Calculated properties

DFT-r2SCAN predicts that rhombohedral Pb<sub>3</sub>CdRu<sub>4</sub>O<sub>14</sub> (No. 166) has a shear elastic modulus of 88 GPa and a modulus of elasticity of 221 GPa. DFT-r2SCAN gives a (10-11) slab of hexagonal Ti<sub>3</sub>V<sub>2</sub>Si<sub>3</sub> (No. 193) a work function Φ of 3.73 eV. DFT-r2SCAN gives a (213) slab of tetragonal Rh<sub>2</sub>TiSn (No. 139) a work function Φ of 3.95 eV. DFT-r2SCAN predicts that tetragonal Cu<sub>2</sub>CdSiSe<sub>4</sub> (No. 121) has a formation enthalpy of -0.47 eV per atom. DFT-r2SCAN gives Fe3Al3Si2 (Pnna) a theoretical density of 5.08 g cm⁻³, an energy above the convex hull of competing phases of 110 meV/atom, a cohesive energy of 4.43 eV per atom and an electronic DOS g(E<sub>F</sub>) of 0.02 per eV per atom. DFT-r2SCAN gives NaAgAl2F8 (P21/m) an energy of the self-trapped hole level above the valence band maximum of 3.52 eV and an E<sub>ST</sub>(h⁺) of 1.65 eV. DFT-r2SCAN predicts that Sc3GaB4 (P-6m2) has a formation enthalpy of -0.78 eV per atom. DFT-r2SCAN gives the (001) surface of Na15Mg4Al7Sn4O30 (C2) an E<sub>vac</sub> − E<sub>VBM</sub> of 1.67 eV. r2SCAN+rVV10 predicts that trigonal Rh<sub>5</sub>CuIn<sub>6</sub> (No. 164) has a theoretical density of 10.75 g cm⁻³, an energy above the convex hull of competing phases of 43 meV/atom, a cohesive energy of 4.50 eV per atom and an electronic DOS g(E<sub>F</sub>) of 0.28 per eV per atom. DFT-r2SCAN predicts that orthorhombic Fe<sub>4</sub>GaB<sub>4</sub> (No. 71) has a formation enthalpy of -0.19 eV per atom. DFT-r2SCAN gives a (10-10) slab of rhombohedral La<sub>7</sub>YGa<sub>8</sub>O<sub>24</sub> (No. 155) a surface energy per unit area of 1.42 J m⁻². DFT-r2SCAN predicts that a V<sub>Cu</sub><sup>×</sup> center in orthorhombic Li<sub>4</sub>Cu<sub>2</sub>AsP (No. 31) (Cu-rich) has a ΔE<sub>f</sub> of 1.00 eV. DFT-r2SCAN gives a (0001) slab of trigonal ZnTa<sub>2</sub>O<sub>6</sub> (No. 147) a surface energy per unit area of 0.42 J m⁻². DFT-r2SCAN gives orthorhombic Hf<sub>6</sub>Ge<sub>4</sub>Si<sub>4</sub>SbTe (No. 25) a shear elastic modulus of 78 GPa and a modulus of elasticity of 193 GPa. DFT-r2SCAN gives monoclinic Al<sub>8</sub>SnO<sub>14</sub> (No. 12) a bulk modulus K of 133 GPa. DFT-HSE06 predicts that rhombohedral DyLuCu<sub>2</sub>O<sub>4</sub> (No. 166) (remark: 4f levels left out) has a calculated smallest direct gap of 4.05 eV.